Simulation summary

At the Boltzmann equation in the hybrid HSE06 level, Al₅C₃N (P6₃/mmc, #194) shows a share of the lattice thermal conductivity that is tunnelling between modes at 300 K by the Boltzmann equation in HSE06 of 3.66 %, a ratio of the best direction's lattice thermal conductivity to the worst's at 300 K by the Boltzmann equation in HSE06 of 1.10, a lattice thermal conductivity in its worst direction at 300 K by the Boltzmann equation in HSE06 of 16.28 W/(m K), a mean width of the phonons, as a share of their frequency, at 300 K by the Boltzmann equation in HSE06 of 2.26 % and a mean lattice thermal conductivity in HSE06 at 300 K of 17.4 W/(m K).
According to Boltzmann equation in the hybrid HSE06, wolframite-type MnMoO₄ (P2/c, #13) has a share of the lattice thermal conductivity that is tunnelling between modes at 300 K by the Boltzmann equation in HSE06 of 13.19 % and a mean width of the phonons, as a share of their frequency, in HSE06 at 300 K of 3.4 %.
According to Boltzmann equation in the hybrid HSE06, Mg₃TeO₆ (R3̄, #148) has a share of the lattice thermal conductivity that is tunnelling between modes at 300 K by the Boltzmann equation in HSE06 of 8.33 %, a ratio of the best direction's lattice thermal conductivity to the worst's at 300 K by the Boltzmann equation in HSE06 of 1.01, a lattice thermal conductivity in its worst direction at 300 K by the Boltzmann equation in HSE06 of 7.44 W/(m K), a mean width of the phonons, as a share of their frequency, in HSE06 at 300 K of 1.8 % and a mean lattice thermal conductivity in HSE06 at 300 K of 7.46 W/(m K).
At the Boltzmann equation in the hybrid HSE06 level, Mo₂O₃ (R3̄c, #167) shows a share of the lattice thermal conductivity that is tunnelling between modes at 300 K by the Boltzmann equation in HSE06 of 4.39 % and a mean width of the phonons, as a share of their frequency, at 300 K by the Boltzmann equation in HSE06 of 2.29 %.
At the Boltzmann equation in the hybrid HSE06 level, LaWBO₆ (P2₁, #4) shows a share of the lattice thermal conductivity that is tunnelling between modes at 300 K by the Boltzmann equation in HSE06 of 14.44 %, a ratio of the best direction's lattice thermal conductivity to the worst's at 300 K by the Boltzmann equation in HSE06 of 2.89, a lattice thermal conductivity in HSE06 at 300 K in the worst direction of 1.44 W/(m K), a mean width of the phonons, as a share of their frequency, at 300 K by the Boltzmann equation in HSE06 of 2.97 % and a mean lattice thermal conductivity at 300 K by the Boltzmann equation in HSE06 of 2.45 W/(m K).
According to Boltzmann equation in the hybrid HSE06, CaY₂Te₄ (P2/m, #10) has a share of the lattice thermal conductivity that is tunnelling between modes at 300 K by the Boltzmann equation in HSE06 of 3.12 %, a ratio of the best direction's lattice thermal conductivity to the worst's at 300 K by the Boltzmann equation in HSE06 of 2.15, a lattice thermal conductivity in its worst direction at 300 K by the Boltzmann equation in HSE06 of 1.83 W/(m K), a mean width of the phonons, as a share of their frequency, at 300 K by the Boltzmann equation in HSE06 of 1.38 % and a mean lattice thermal conductivity in HSE06 at 300 K of 3.1 W/(m K).
At the Boltzmann equation in the hybrid HSE06 level, CaTiF₅ (C2/c, #15) shows a share of the lattice thermal conductivity that is tunnelling between modes at 300 K by the Boltzmann equation in HSE06 of 20.25 % and a mean width of the phonons, as a share of their frequency, at 300 K by the Boltzmann equation in HSE06 of 4.70 %.
At the Boltzmann equation in the hybrid HSE06 level, ordered Mg₂Ge₀.₅Si₀.₅ (R3̄m, #166) shows a share of the lattice thermal conductivity that is tunnelling between modes at 300 K by the Boltzmann equation in HSE06 of 3.37 %, a ratio of the best direction's lattice thermal conductivity to the worst's at 300 K by the Boltzmann equation in HSE06 of 1.12, a lattice thermal conductivity in its worst direction at 300 K by the Boltzmann equation in HSE06 of 6.08 W/(m K), a mean width of the phonons, as a share of their frequency, at 300 K by the Boltzmann equation in HSE06 of 1.41 % and a mean lattice thermal conductivity in HSE06 at 300 K of 6.6 W/(m K).
At the Boltzmann equation in the hybrid HSE06 level, MgMnTe₂ (P4̄m2, #115) shows a share of the lattice thermal conductivity that is tunnelling between modes at 300 K by the Boltzmann equation in HSE06 of 0.42 % and a mean width of the phonons, as a share of their frequency, at 300 K by the Boltzmann equation in HSE06 of 0.99 %.
At the Boltzmann equation in the hybrid HSE06 level, 8H-ZnS shows a share of the lattice thermal conductivity that is tunnelling between modes at 300 K by the Boltzmann equation in HSE06 of 1.35 %, a ratio of the best direction's lattice thermal conductivity to the worst's at 300 K by the Boltzmann equation in HSE06 of 1.35, a mean width of the phonons, as a share of their frequency, at 300 K by the Boltzmann equation in HSE06 of 1.93 % and a mean lattice thermal conductivity in HSE06 at 300 K of 28.7 W/(m K). Experiment gives ZnS (zincblende, F-43m) a thermal conductivity of 0.26 W/(cm K) (300 K).
At the Boltzmann equation in the hybrid HSE06 level, zincblende MgSe (F4̄3m, #216) shows a share of the lattice thermal conductivity that is tunnelling between modes at 300 K by the Boltzmann equation in HSE06 of 0.67 %, a ratio of the best direction's lattice thermal conductivity to the worst's at 300 K by the Boltzmann equation in HSE06 of 1.00, a lattice thermal conductivity in its worst direction at 300 K by the Boltzmann equation in HSE06 of 25.57 W/(m K), a mean width of the phonons, as a share of their frequency, at 300 K by the Boltzmann equation in HSE06 of 0.78 % and a mean lattice thermal conductivity in HSE06 at 300 K of 25.6 W/(m K).
At the Boltzmann equation in the hybrid HSE06 level, MgP₂ (Pna2₁, #33) shows a share of the lattice thermal conductivity that is tunnelling between modes at 300 K by the Boltzmann equation in HSE06 of 0.87 %, a ratio of the best direction's lattice thermal conductivity to the worst's at 300 K by the Boltzmann equation in HSE06 of 1.38, a lattice thermal conductivity in its worst direction at 300 K by the Boltzmann equation in HSE06 of 11.73 W/(m K), a mean width of the phonons, as a share of their frequency, at 300 K by the Boltzmann equation in HSE06 of 0.87 %, a mean lattice thermal conductivity at 300 K by the Boltzmann equation in HSE06 of 13.66 W/(m K) and a mean lattice thermal conductivity in HSE06 at 300 K in grains of 20 nm of 3 W/(m K).
According to Boltzmann equation in the hybrid HSE06, Al₄SnO₇ (Pmn2₁, #31) has a share of the lattice thermal conductivity that is tunnelling between modes at 300 K by the Boltzmann equation in HSE06 of 4.48 % and a mean width of the phonons, as a share of their frequency, at 300 K by the Boltzmann equation in HSE06 of 1.09 %.
At the Boltzmann equation in the hybrid HSE06 level, BaCu₂SnSe₄ (P3₁21, #152) shows a share of the lattice thermal conductivity that is tunnelling between modes at 300 K by the Boltzmann equation in HSE06 of 19.85 %, a ratio of the best direction's lattice thermal conductivity to the worst's at 300 K by the Boltzmann equation in HSE06 of 1.01, a lattice thermal conductivity in its worst direction at 300 K by the Boltzmann equation in HSE06 of 0.93 W/(m K), a mean width of the phonons, as a share of their frequency, at 300 K by the Boltzmann equation in HSE06 of 5.83 % and a mean lattice thermal conductivity in HSE06 at 300 K of 0.932 W/(m K).
According to Boltzmann equation in the hybrid HSE06, CdGa4Sb4Se (R3m) has a share of the lattice thermal conductivity that is tunnelling between modes at 300 K by the Boltzmann equation in HSE06 of 1.00 %, a ratio of the best direction's lattice thermal conductivity to the worst's at 300 K by the Boltzmann equation in HSE06 of 1.61, a lattice thermal conductivity in its worst direction at 300 K by the Boltzmann equation in HSE06 of 8.12 W/(m K), a mean width of the phonons, as a share of their frequency, at 300 K by the Boltzmann equation in HSE06 of 0.80 % and a mean lattice thermal conductivity in HSE06 at 300 K of 11.43 W/(m K).
At the Boltzmann equation in the hybrid HSE06 level, Cu2Mg(PO4)2 (P1) shows a share of the lattice thermal conductivity that is tunnelling between modes at 300 K by the Boltzmann equation in HSE06 of 4.06 % and a mean width of the phonons, as a share of their frequency, at 300 K by the Boltzmann equation in HSE06 of 1.67 %.
At the Boltzmann equation in the hybrid HSE06 level, HgCdSeS (R3m) shows a share of the lattice thermal conductivity that is tunnelling between modes at 300 K by the Boltzmann equation in HSE06 of 2.68 %, a ratio of the best direction's lattice thermal conductivity to the worst's at 300 K by the Boltzmann equation in HSE06 of 1.33, a lattice thermal conductivity in its worst direction at 300 K by the Boltzmann equation in HSE06 of 1.86 W/(m K), a mean width of the phonons, as a share of their frequency, at 300 K by the Boltzmann equation in HSE06 of 3.06 % and a mean lattice thermal conductivity in HSE06 at 300 K of 2.27 W/(m K).
According to Boltzmann equation in the hybrid HSE06, TbAgPd6O8 (Pm-3) has a share of the lattice thermal conductivity that is tunnelling between modes at 300 K by the Boltzmann equation in HSE06 of 3.07 %, a ratio of the best direction's lattice thermal conductivity to the worst's at 300 K by the Boltzmann equation in HSE06 of 1.00, a lattice thermal conductivity in its worst direction at 300 K by the Boltzmann equation in HSE06 of 13.31 W/(m K), a mean width of the phonons, as a share of their frequency, at 300 K by the Boltzmann equation in HSE06 of 0.90 % and a mean lattice thermal conductivity in HSE06 at 300 K of 13.3 W/(m K).
At the Boltzmann equation in the hybrid HSE06 level, ScGa(BO₃)₂ (R3̄, #148) shows a share of the lattice thermal conductivity that is tunnelling between modes at 300 K by the Boltzmann equation in HSE06 of 3.00 %, a ratio of the best direction's lattice thermal conductivity to the worst's at 300 K by the Boltzmann equation in HSE06 of 1.18, a lattice thermal conductivity in its worst direction at 300 K by the Boltzmann equation in HSE06 of 12.27 W/(m K), a mean width of the phonons, as a share of their frequency, at 300 K by the Boltzmann equation in HSE06 of 1.20 % and a mean lattice thermal conductivity in HSE06 at 300 K of 13.78 W/(m K).
According to Boltzmann equation in the hybrid HSE06, BeP2 (C2/c) has a share of the lattice thermal conductivity that is tunnelling between modes at 300 K by the Boltzmann equation in HSE06 of 0.30 %, a ratio of the best direction's lattice thermal conductivity to the worst's at 300 K by the Boltzmann equation in HSE06 of 1.19, a lattice thermal conductivity in its worst direction at 300 K by the Boltzmann equation in HSE06 of 84.52 W/(m K), a mean width of the phonons, as a share of their frequency, at 300 K by the Boltzmann equation in HSE06 of 0.20 % and a mean lattice thermal conductivity in HSE06 at 300 K of 94.1 W/(m K).
According to Boltzmann equation in the hybrid HSE06, Zn₃V₂O₈ (C2/m, #12) has a share of the lattice thermal conductivity that is tunnelling between modes at 300 K by the Boltzmann equation in HSE06 of 16.52 %, a ratio of the best direction's lattice thermal conductivity to the worst's at 300 K by the Boltzmann equation in HSE06 of 1.33, a lattice thermal conductivity in its worst direction at 300 K by the Boltzmann equation in HSE06 of 2.87 W/(m K), a mean width of the phonons, as a share of their frequency, in HSE06 at 300 K of 4.8 % and a mean lattice thermal conductivity in HSE06 at 300 K of 3.27 W/(m K).
According to Boltzmann equation in the hybrid HSE06, Y₄CuS₃ (Cmmm, #65) has a share of the lattice thermal conductivity that is tunnelling between modes at 300 K by the Boltzmann equation in HSE06 of 1.15 % and a mean width of the phonons, as a share of their frequency, at 300 K by the Boltzmann equation in HSE06 of 0.78 %.
At the Boltzmann equation in the hybrid HSE06 level, Te₂O₅ (P2₁, #4) shows a share of the lattice thermal conductivity that is tunnelling between modes at 300 K by the Boltzmann equation in HSE06 of 3.35 %, a ratio of the best direction's lattice thermal conductivity to the worst's at 300 K by the Boltzmann equation in HSE06 of 2.96, a lattice thermal conductivity in its worst direction at 300 K by the Boltzmann equation in HSE06 of 2.89 W/(m K), a mean width of the phonons, as a share of their frequency, in HSE06 at 300 K of 1.5 % and a mean lattice thermal conductivity in HSE06 at 300 K of 6.14 W/(m K).
At the Boltzmann equation in the hybrid HSE06 level, ScMoO₄ (Pbcn, #60) shows a share of the lattice thermal conductivity that is tunnelling between modes at 300 K by the Boltzmann equation in HSE06 of 9.02 % and a mean width of the phonons, as a share of their frequency, at 300 K by the Boltzmann equation in HSE06 of 2.12 %.
According to Boltzmann equation in the hybrid HSE06, Cu₃MgV₄O₁₄ (P1, #1) has a share of the lattice thermal conductivity that is tunnelling between modes at 300 K by the Boltzmann equation in HSE06 of 30.49 % and a mean width of the phonons, as a share of their frequency, in HSE06 at 300 K of 3.7 %.
According to Boltzmann equation in the hybrid HSE06, MgB₂O₄ (C2/c, #15) has a share of the lattice thermal conductivity that is tunnelling between modes at 300 K by the Boltzmann equation in HSE06 of 2.64 %, a ratio of the best direction's lattice thermal conductivity to the worst's at 300 K by the Boltzmann equation in HSE06 of 2.52, a lattice thermal conductivity in its worst direction at 300 K by the Boltzmann equation in HSE06 of 11.32 W/(m K), a mean width of the phonons, as a share of their frequency, at 300 K by the Boltzmann equation in HSE06 of 0.95 % and a mean lattice thermal conductivity in HSE06 at 300 K of 19.3 W/(m K).
At the Boltzmann equation in the hybrid HSE06+D3 level, HfSe₅ (Cmcm, #63) (remark: relaxed again to a b axis 7% shorter than its try's) shows a share of the lattice thermal conductivity that is tunnelling between modes at 300 K by the Boltzmann equation in HSE06 of 3.95 % and a mean width of the phonons, as a share of their frequency, at 300 K by the Boltzmann equation in HSE06 of 1.62 %.
At the Boltzmann equation in the hybrid HSE06 level, MgCdZn₂S₄ (I4̄2m, #121) shows a share of the lattice thermal conductivity that is tunnelling between modes at 300 K by the Boltzmann equation in HSE06 of 0.91 %, a ratio of the best direction's lattice thermal conductivity to the worst's at 300 K by the Boltzmann equation in HSE06 of 1.04, a lattice thermal conductivity in its worst direction at 300 K by the Boltzmann equation in HSE06 of 11.51 W/(m K), a mean width of the phonons, as a share of their frequency, at 300 K by the Boltzmann equation in HSE06 of 1.33 % and a mean lattice thermal conductivity in HSE06 at 300 K of 11.8 W/(m K).
According to Boltzmann equation in the hybrid HSE06, wurtsalt ZnZrN₂ has a share of the lattice thermal conductivity that is tunnelling between modes at 300 K by the Boltzmann equation in HSE06 of 2.48 %, a ratio of the best direction's lattice thermal conductivity to the worst's at 300 K by the Boltzmann equation in HSE06 of 1.06, a lattice thermal conductivity in its worst direction at 300 K by the Boltzmann equation in HSE06 of 8.90 W/(m K), a mean width of the phonons, as a share of their frequency, at 300 K by the Boltzmann equation in HSE06 of 2.99 % and a mean lattice thermal conductivity in HSE06 at 300 K of 9.25 W/(m K).
At the Boltzmann equation in the hybrid HSE06 level, PbAl₄O₇ (Pmn2₁, #31) shows a share of the lattice thermal conductivity that is tunnelling between modes at 300 K by the Boltzmann equation in HSE06 of 8.53 %, a mean width of the phonons, as a share of their frequency, at 300 K by the Boltzmann equation in HSE06 of 1.43 % and a mean lattice thermal conductivity at 300 K by the Boltzmann equation in HSE06 of 4.34 W/(m K).
According to Boltzmann equation in the hybrid HSE06, zircon-type LuVO₄ (I4₁/amd, #141) has a share of the lattice thermal conductivity that is tunnelling between modes at 300 K by the Boltzmann equation in HSE06 of 4.81 %, a ratio of the best direction's lattice thermal conductivity to the worst's at 300 K by the Boltzmann equation in HSE06 of 1.24, a lattice thermal conductivity in its worst direction at 300 K by the Boltzmann equation in HSE06 of 5.96 W/(m K), a mean width of the phonons, as a share of their frequency, at 300 K by the Boltzmann equation in HSE06 of 2.28 %, a mean lattice thermal conductivity at 300 K by the Boltzmann equation in HSE06 of 6.44 W/(m K) and a mean lattice thermal conductivity in HSE06 at 300 K in grains of 20 nm of 3.13 W/(m K). Measurements on LuVO4 (I41/amd) find a thermal conductivity of 9.77 W/(m K) (zircon type, along c).
At the Boltzmann equation in the hybrid HSE06 level, MgBe₂Te₃ (Cc, #9) shows a share of the lattice thermal conductivity that is tunnelling between modes at 300 K by the Boltzmann equation in HSE06 of 0.69 %, a ratio of the lattice thermal conductivity in HSE06 at 300 K in the best direction to that in the worst of 1.08, a lattice thermal conductivity in HSE06 at 300 K in the worst direction of 15.42 W/(m K), a mean width of the phonons, as a share of their frequency, in HSE06 at 300 K of 0.5 % and a mean lattice thermal conductivity at 300 K by the Boltzmann equation in HSE06 of 16.17 W/(m K).